Simulation summary

According to HSE06, a random solid solution of GdLaCuO₄ in I4/mmm has a calculated energy band gap of 2.35 eV. As measured, undoped GdLaCuO4 (I4/mmm) has an optical gap of 1.8 eV (single crystal, in the basal plane, 290 K, charge-transfer exciton absorption peak energy, reflectivity).
According to r2SCAN+rVV10 with HSE06 band edges, nitrogen at the sulfur position in orthorhombic ordered CdTe₀.₇₅S₀.₂₅ in Pmm2 (defect formation energy minimized over growth conditions) has a formation energy at the VBM for charge state 0 of 3.25 eV and a formation energy at the VBM for charge state -1 of 3.29 eV.
At the r2SCAN level, a neutral Ti vacancy in BaSr3Ti4O12 in P4/mmm (site 2h at 0.5 0.5 0.13, Ti-rich) shows a defect formation enthalpy ΔH_f of 13.58 eV.
According to r2SCAN with HSE06 band edges, a missing copper atom in hexagonal CuLa₃SiS₇ in P6₃ (remark: further charges may be stable) has a full width at half maximum of the emission band at 300 K for electron capture at charge 0 of 0.31 eV.